DFT results

Mo1 S1 Se3 W1 (No. 156), uniaxially strained by -3% along [0001]
functional: LDA
remark: doubtful
CBM effective mass: 0.54 m_e

O6 Pb2 Sn1 Ti1 (No. 38)
functional: MACE-MPA-0 (machine-learned potential)
remark: without LO-TO splitting
highest-frequency Γ mode without LO–TO splitting: 735 cm⁻¹

Pb3Ge3WO12 (R3)
functional: PET-OMat-S (machine-learned potential)
c44: 12.82 GPa
polycrystalline Poisson's ratio ν (Hill average): 0.341
polycrystalline longitudinal sound velocity: 2.587 km s⁻¹
isotropic aggregate V_S: 1.270 km s⁻¹
Debye temperature from elastic constants: 161.7 K

Al1 In1 O6 Zn3 (No. 160)
functional: SevenNet-l3i5 (machine-learned potential)
heat of formation: -1.82 eV per atom

BaTiO3 (P63/mmc)
functional: SevenNet-l3i5 (machine-learned potential)
heat of formation: -2.95 eV per atom
expt.: BaTiO3 (P4mm): formation enthalpy = -1659.8 kJ/mol (298 K)

Na4BaS2I2 (P4/mmm)
functional: PBEsol
remark: without LO-TO splitting
highest-frequency Γ mode without LO–TO splitting: 284 cm⁻¹

LaYPt4Ga4 (P4mm), at 16 GPa
functional: PBEsol
atomic volume: 16.8 Å³/atom

C1 N1 Zr3 (No. 160)
functional: PBE
density of states within about 0.2 eV of the Fermi energy: 0.694 states/eV per atom